First-principles data

Formula, Space group, Functional, Volume [Å³/atom]
monoclinic KAuBr₄, #14, r²SCAN, 33
orthorhombic Rb₂OsO₄, #36, r²SCAN, 18
trigonal La₃Au₄InSn₂, #156, r²SCAN, 26
orthorhombic BaMo₃O₃N₂, #53, r²SCAN, 12
rhombohedral TlBiF₄, #166, r²SCAN, 18
MgCo2S4, Fd-3m, r²SCAN, 17
tetragonal ZrN₂, #140, r²SCAN, 10
Li3SmTl4, P4/mmm, r²SCAN, 23